DFT results

LAK on r2SCAN geometries run on glassy InGaZnO4, O atom (bonded to 2 In and 2 Zn; 3.09 Å from the defect) at an O vacancy (charge +2; the missing O was bonded to 2 In and 2 Zn; nearest metals Zn at 2.2 Å, In at 2.3 Å, In at 2.4 Å, Zn at 2.5 Å and Zn at 3.4 Å) (remark: such values missed their lab check; a learned potential made the glass) finished: quadrupole coupling C_Q of ¹⁷O = -2.66 MHz